Simulation summary

Lu2Te3 in Fddd; r²SCAN+rVV10; density 7.49 g/cm³; cohesive energy 4.89 eV/atom [experimental value: density 7.8 g/cm³]
TlTe in I4/mcm; r²SCAN+rVV10, from the Fermi surface; mean plasma frequency 2.26 eV
AlLi3 in Fm-3m; r²SCAN; magnetic moment 0.00 μB/atom
fluoborite (Mg3BO3F3); GW (G0W0 from r²SCAN); computed band gap 9.64 eV
Zn3Cu in Cmcm; r²SCAN; volume 13.2 Å³/atom
ordered CsBr2.25Cl0.75 in Pmn21; r²SCAN+rVV10; volume 36.0 Å³/atom
CaI3SCN in P21; HSE06; computed band gap 1.76 eV
Ca3GeS4 in R3m; r²SCAN+rVV10, averaged at 300 K; mean hole mass 0.22 mₑ
Li5P2 in R-3m; r²SCAN; formation energy -0.68 eV/atom
Pt3Ni2Pr in P6/mmm; r²SCAN; mean linear thermal expansion at 300 K in the full quasi-harmonic approximation by r2SCAN 9.4 10⁻⁶/K; share of the positive part of the expansion at 300 K that modes with a negative Grüneisen parameter cancel, by r2SCAN 1 %
ThCuSnSb in P4/nmm; r²SCAN; density 9.22 g/cm³; energy above competing phases 22 meV/atom; cohesive energy 4.49 eV/atom; states at Fermi level 0.14 per eV per atom
BiCs3 in Fm-3m; r²SCAN+rVV10; volume 49.0 Å³/atom
PdNa2H2 in I4/mmm; r²SCAN, from the Fermi surface; mean plasma frequency 1.69 eV
Bi2Cd2Sr in P-3m1; r²SCAN; density 7.41 g/cm³; energy above competing phases -33 meV/atom; cohesive energy 2.20 eV/atom; states at Fermi level 0.03 per eV per atom
In2Zn3Ge3N8 in Pc, start: r²SCAN; G0W0 from r²SCAN; least direct gap by G0W0 from r2SCAN 2.39 eV; excess of the least direct gap over the band gap by G0W0 from r2SCAN 0.00 eV
Cu2KS2 in I4/mmm, wavelength: 1494, thickness: 10; r²SCAN+rVV10; redness a* -23; yellowness b* 23; chroma C* 33; share of sunlight that a flat surface absorbs 69 %; transmittance of daylight through a film 10 nm thick 71 %; width of the hyperbolic range of photon energy 0.21 eV
Al3IrSr in I4mm; r²SCAN; formation energy -0.55 eV/atom
Y2CI2 in P-3m1; HSE06+D3; magnetic moment 0.00 μB/atom
KSnSb in P3m1; r²SCAN+rVV10, averaged at 300 K; mean hole mass 0.33 mₑ
Be8Cu7Rh in Pm-3m; r²SCAN; formation energy -0.18 eV/atom
AcSbTe3S in P4/nmm, wavelength: 850, thickness: 10; r²SCAN+rVV10, from the optical spectrum; plasma energy of the free electrons 7.21 eV
TiNbCu2Ga4 in I4/mmm; PBEsol; phonon-limited resistivity at 300 K along the best direction 9.94 μΩ cm; ratio of the highest to the lowest resistivity by direction 1.26; phonon-limited resistivity at 77 K by Ziman's formula 1.59 μΩ cm; rise of the phonon-limited resistivity with temperature at 300 K 0.37 % per K; Drude lifetime of the electrons at 300 K 18.1 fs; plasma energy in PBEsol 4.84 eV
Ti2CBr2 in P-3m1; r²SCAN+rVV10; computed band gap 0.00 eV
Se6Br2 in C2; r²SCAN+rVV10; magnetic moment 0.00 μB/atom
AlPtO2 in P63/mmc; r²SCAN, for the best-conducting or the mean polarisation; energy of the lowest plasmon for the best-conducting or the mean polarisation 5.35 eV
Ga4AuMg in I4/mcm; r²SCAN; volume 18.4 Å³/atom
CdBa4Ge6 in P-6m2; PBE; volume 30.9 Å³/atom
MgLi6Br6Cl2 in Fm-3m, start: r²SCAN; GW (G0W0 from r²SCAN); computed band gap 7.85 eV
BSBr in Cc; r²SCAN+D4; computed band gap 2.82 eV
AuNbTi in P4/nmm; PBEsol; phonon-limited resistivity at 300 K along the best direction 21.12 μΩ cm; ratio of the highest to the lowest resistivity by direction 1.97; phonon-limited resistivity at 77 K by Ziman's formula 3.69 μΩ cm; rise of the phonon-limited resistivity with temperature at 300 K 0.37 % per K; Drude lifetime of the electrons at 300 K 8.5 fs; plasma energy in PBEsol 4.78 eV
AcHO in Pnma; r²SCAN; formation energy -2.36 eV/atom
Hg5Mg4Ba in R-3m; r²SCAN+rVV10, from the optical spectrum; plasma energy of the free electrons 4.94 eV